DFT results

SrMnO(BO3) (Pnma)
functional: r2SCAN+U
distance between the nearest boron and oxygen atoms: 1.38 Å
distance between the nearest manganese and oxygen atoms: 1.86 Å
distance between the nearest strontium and oxygen atoms: 2.45 Å

SrAg2Au (Cmcm)
functional: r2SCAN meta-GGA
closest Ag–Ag contact distance: 2.83 Å
distance between the nearest silver and gold atoms: 2.87 Å
distance between the nearest strontium and gold atoms: 3.11 Å

Ta3SI7 (P3m1)
functional: r2SCAN+rVV10
distance between the nearest tantalum and sulfur atoms: 2.41 Å
distance between the nearest tantalum and iodine atoms: 2.73 Å

nickel gold germanide Ni3AuGe6 (R-3m)
functional: r2SCAN meta-GGA
distance between the nearest nickel and germanium atoms: 2.41 Å
distance between the nearest nickel and gold atoms: 2.59 Å

CoPaON (P4/mmm)
functional: r2SCAN meta-GGA
distance between the nearest cobalt and nitrogen atoms: 2.21 Å
distance between the nearest protactinium and oxygen atoms: 2.21 Å

cubic inverse perovskite Ba3SbN
functional: r2SCAN+rVV10
distance between the nearest barium and nitrogen atoms: 2.74 Å
distance between the nearest barium and antimony atoms: 3.87 Å

LaCuAl4 (Cmcm)
functional: r2SCAN meta-GGA
distance between the nearest copper and aluminum atoms: 2.39 Å
closest Al–Al contact distance: 2.61 Å
distance between the nearest lanthanum and aluminum atoms: 3.04 Å

strontium zinc fluoride SrZn2F6 (C2/m)
functional: r2SCAN meta-GGA
distance between the nearest zinc and fluorine atoms: 1.96 Å
distance between the nearest strontium and fluorine atoms: 2.42 Å

Ba6Sb3As (P21/c)
functional: r2SCAN+rVV10
distance between the nearest barium and arsenic atoms: 3.19 Å
distance between the nearest barium and antimony atoms: 3.36 Å

Au-In-Sn compound AuInSn (F-43m)
functional: r2SCAN meta-GGA
distance between the nearest gold and indium atoms: 2.87 Å
distance between the nearest gold and tin atoms: 2.87 Å

Yb3Cu3(TeO3)4Cl6 (P2/c)
functional: r2SCAN+rVV10
distance between the nearest tellurium and oxygen atoms: 1.88 Å
distance between the nearest copper and oxygen atoms: 1.97 Å
distance between the nearest copper and chlorine atoms: 2.18 Å
distance between the nearest ytterbium and oxygen atoms: 2.21 Å

Nb-Mn-Ru compound Nb6MnRu5 (Immm)
functional: r2SCAN meta-GGA
distance between the nearest niobium and manganese atoms: 2.67 Å
distance between the nearest niobium and ruthenium atoms: 2.70 Å

potassium samarium magnesium chloride KSmMgCl6 (P-31c)
functional: r2SCAN+rVV10
distance between the nearest magnesium and chlorine atoms: 2.51 Å
distance between the nearest samarium and chlorine atoms: 2.70 Å
distance between the nearest potassium and chlorine atoms: 3.09 Å

Y4SbTeSe2 (P2/m)
functional: r2SCAN+rVV10
distance between the nearest yttrium and selenium atoms: 2.86 Å
distance between the nearest yttrium and antimony atoms: 3.03 Å
distance between the nearest yttrium and tellurium atoms: 3.09 Å

C6H14N2O2Si (P-1)
functional: r2SCAN+rVV10
distance between the nearest hydrogen and carbon atoms: 1.09 Å
distance between the nearest nitrogen and carbon atoms: 1.28 Å
distance between the nearest nitrogen and oxygen atoms: 1.44 Å
distance between the nearest hydrogen and silicon atoms: 1.47 Å

lanthanum chloride La2Cl5 (P21/m)
functional: r2SCAN+rVV10
distance between the nearest lanthanum and chlorine atoms: 2.86 Å

Zn-Ga compound ZnGa (C2/m)
functional: r2SCAN meta-GGA
closest Ga–Ga contact distance: 2.60 Å
distance between the nearest zinc and gallium atoms: 2.61 Å

ilmenite-type manganese metagermanate (R-3)
functional: r2SCAN+U
distance between the nearest germanium and oxygen atoms: 1.88 Å
distance between the nearest manganese and oxygen atoms: 2.09 Å

sodium cerium neptunium chloride Na2CeNpCl8 (P-1)
functional: r2SCAN+U
distance between the nearest neptunium and chlorine atoms: 2.70 Å
distance between the nearest cerium and chlorine atoms: 2.71 Å
distance between the nearest sodium and chlorine atoms: 2.79 Å

Cr-Fe compound Cr2Fe5 (I4/mmm)
functional: r2SCAN meta-GGA
closest Fe–Fe contact distance: 2.46 Å
closest Cr–Cr contact distance: 2.52 Å

anti-K2NiF4-type Sr4Sb2O
functional: r2SCAN+rVV10
distance between the nearest strontium and oxygen atoms: 2.48 Å
distance between the nearest strontium and antimony atoms: 3.34 Å

RbLuZnTe2S (Cmcm)
functional: r2SCAN+rVV10
distance between the nearest zinc and sulfur atoms: 2.45 Å
distance between the nearest zinc and tellurium atoms: 2.60 Å
distance between the nearest lutetium and sulfur atoms: 2.78 Å
distance between the nearest rubidium and sulfur atoms: 3.54 Å

La-Co-Rh-Pt compound La8CoRh2Pt (P2/m)
functional: r2SCAN meta-GGA
distance between the nearest lanthanum and cobalt atoms: 2.69 Å
distance between the nearest lanthanum and rhodium atoms: 2.81 Å
distance between the nearest lanthanum and platinum atoms: 2.91 Å

manganese tin selenide MnSnSe3 (P21/m)
functional: r2SCAN+rVV10
distance between the nearest manganese and selenium atoms: 2.56 Å
distance between the nearest tin and selenium atoms: 2.61 Å